DFT results

Formula	System	Theory	Remark	log10 of the reaction probability per incident gas molecule at 300 °C
SiH3N(CH3)2(ads) → SiH2N(CH3)2(ads) + H(ads) on RhSi(011) (MnP structure, b < a < c), Si termination, Si precoverage 12.6 nm⁻²	in-plane cell area 1.58 nm²	harmonic transition-state theory on RPBE//rev-vdW-DF2	the search may have missed a lower arrangement of the layer; may be too fast, as any rise to the separated fragments isn't counted	-13.2
the reaction RuCl2(CO)3* → RuCl(CO)3* + Cl* on Ru(0001) precovered with 11.8 Si per nm²	1.02 nm² cell	harmonic transition-state theory on RPBE//rev-vdW-DF2	the layer has a lower arrangement that the search missed; an earlier saddle may be higher; may be too fast, as any rise to the separated fragments isn't counted	0.0